Crystal, Space group, Case, Theory, Average outward breathing displacement of the defect's nearest neighbours [Å], Largest host-atom relaxation distance [Å]
Ca3UO6, R-3, "neutral U vacancy (site 1 of 2), 40-atom cell", PBEsol, -0.232, 0.624